Calculated properties

Formula	Space group	Theory	Logarithmic volume derivative of the magnetic moment	Bulk modulus (K) [GPa]
V2Ni5Pt5	C2/m	r2SCAN meta-GGA	8.97	222
La2CoRu3	R-3m	r2SCAN meta-GGA	2.24	127
CrMn3Co4	I4/mmm	r2SCAN meta-GGA	0.78	160
BaSr4Mg	P4/mmm	r2SCAN meta-GGA	-0.08	12.9
Ti2AgC	R-3m	r2SCAN meta-GGA	4.13	131
MnNi4Al3	R-3m	r2SCAN meta-GGA	0.55	169
CoNi3Pt	P2_1/m	r2SCAN meta-GGA	0.53	219
Mn6N	C2/m	r2SCAN meta-GGA	0.71	85.5
L21 Co2FeAl	-	r2SCAN meta-GGA	0.43	203
ScMnCu4Ga2	P4/mmm	r2SCAN meta-GGA	0.40	121
La2CuGe2	C2/m	r2SCAN meta-GGA	1.05	69.4
TiCoNiSn	F-43m	r2SCAN meta-GGA	1.09	162
SrNiSb	P6_3/mmc	r2SCAN+rVV10	-0.21	61.0
Ag2GaSnSe4	I-4	r2SCAN+rVV10	2.12	53.5
MgZn2Cr3O8	R-3m	r2SCAN+U	0.27	189
Ti2VGa	P4/mmm	r2SCAN meta-GGA	1.94	129